Formula & System & Theory & Remark & Result \\
\hline
(101) surface of α-cristobalite SiO$_2$ with 4.9 fluorine atoms per square nanometer & etch step (*O)3SiF + ClF3(g) → (*O)2SiF2 + *OClF2 (ClF3 breaking the Si-O back bond), A$_{cell}$ = 1.63 nm² & HSE06-D3(BJ)//r2SCAN+rVV10 with a CCSD(T) cluster correction & not checked against measurements; other bonds change too & ΔE (separated reactants → product) 0.39 eV \\
the gas-phase dissociative electron attachment e⁻ + TaMe2 → TaMe + CH3⁻ & - & r2SCAN-D4//ωB97X-D3(BJ) & not checked against measurements & minimum energy thermochemically required for the reaction at 0 K 3.36 eV \\